Simulation summary

Cu7PdPt4 (space group P-3m1), point defect Mn_Cu (site 1 of 4), x_Mn = 14.3% by HSE06 -> electronic DOS in a window of about ±0.4 eV centered on the Fermi energy 0.307 states/eV per atom, near-EF spin polarization -3.90 %, total spin moment per cell 4.183 μ_B, largest on-site spin moment 4.256 μ_B
cubic Y2O3, point defect Ce_Y (site 1 of 2), 1 out of 16 by PBEsol -> substitutional energy 1.13 eV
ordered Hf0.5Ti0.5Se2 (space group Imma), neutral point defect Ti_Hf, cell size N_atoms = 24 by HSE06 -> theoretical HOMO-LUMO gap 0.155 eV
CsAgBr2 (space group P4/nmm), (001) surface, 10.1 Å film by PBEsol -> E_surf 0.07 J/m^2
Cu2CaO3 (space group Pmmn), point defect Sc_Ca, 1 out of 8 by HSE06 (remark: doubtful: the cells may differ in a second way, such as a distortion that only some of them made, so their differences needn't come from the stated change) -> electronic DOS in a window of about ±0.4 eV centered on the Fermi energy 0.142 states/eV per atom
IrKF6(11-20) surface (space group R-3m), d_slab = 11.4 Å by r2SCAN+rVV10 -> conduction band minimum below the vacuum level 7.22 eV
InCu3Ag (space group P-1), neutral point defect In_Cu (site 4 of 4), cell size N_atoms = 30 by r2SCAN+SOC -> electronic DOS in a window of about ±0.4 eV centered on the Fermi energy 0.288 states/eV per atom
Au2YMg (space group P4/mmm), neutral point defect V_Y, 32-atom host supercell, chemical potentials taken from the elemental phases by LAK (remark: doubtful: it includes the strain energy of another functional's geometry) -> ΔEf 1.15 eV
Al3AuRu2, (110)-oriented film, thickness ≈ 11 Å, indices referred to the ordered cell, Ga substituted for the outermost Al by HSE06 -> electronic DOS in a window of about ±0.2 eV centered on the Fermi energy 0.193 states/eV per atom
Ga3IrSc3 (space group C2/m), neutral point defect V_Sc (9-fold site), cell size N_atoms = 42 by r2SCAN -> mean radial displacement of the defect's first coordination shell (positive outward) -0.036 Å, maximum host-atom displacement Δr_max 0.216 Å
TiWZr2Te8 (space group C2/m), 2D sheet, 2 monolayers by rVV10 -> cleavage energy Ecl 0.48 J/m^2
CdClI (space group P2_1/m), 2D sheet, 3 monolayers by rVV10 -> ionisation energy 6.43 eV
Ga2AlAs3 (space group R3), neutral As vacancy (site 3 of 4), 48-atom cell, from the pure elements by r2SCAN+rVV10 (remark: doubtful: it includes the strain energy of another functional's geometry) -> ΔEf 3.94 eV
PtPdGe(100) surface (space group I-4m2), d_slab = 9.9 Å by LDA (remark: doubtful: it includes the strain energy of another functional's geometry) -> E_surf 1.56 J/m^2
AlGa2Ni4Y (space group R-3m) by r2SCAN -> electronic DOS in a window of about ±0.2 eV centered on the Fermi energy 0.426 states/eV per atom
HgCd2S2Te(100) surface (space group I-4m2), d_slab = 4.3 Å by sX-LDA -> theoretical band-gap energy 1.72 eV